{"formula": "Nb on W's site beside O on Se's site in free-standing monolayer 2H-WSe2", "xc": "dielectric-dependent range-separated hybrid r²SCAN", "remark": "a charge is only barely stable", "equilibrium charge state at midgap [e]": -1, "maximum stable charge state [e]": 1, "smallest stable q (signed) [e]": -1}
{"formula": "double O substitution at adjacent upper and lower Se sites of an isolated 2H-MoSe₂ monolayer", "xc": "DFT-HSE06", "equilibrium charge state at midgap [e]": 0.00, "sole stable charge state [e]": 0.00}
{"formula": "an adatom of F on free-standing monolayer MoS2 (2H) under 2% biaxial tension", "xc": "dielectric-dependent range-separated hybrid r²SCAN", "equilibrium charge state at midgap [e]": 0.00, "maximum stable charge state [e]": 1, "smallest stable q (signed) [e]": -1}